First-principles data

According to r2SCAN, an interstitial Cu atom (Cu$_{i}$) in rhombohedral ZrInSc$_{7}$Mg$_{2}$Te$_{14}$Se$_{2}$ (R3m) (remark: in a cell of 27 atoms, may include the filling of a band) has a Cu–host binding energy for a single guest atom of -0.23 eV.
According to r2SCAN, an interstitial Cu atom (Cu$_{i}$) in triclinic WCr$_{2}$Al$_{2}$O$_{12}$ (P$\bar{1}$) has a Cu–host binding energy for a single guest atom of -0.44 eV, a ΔV on adding one Cu atom of -7.8 Å^3 and a Δμ$_{tot}$ of the cell upon incorporation of a single Cu atom of 1 μ_B.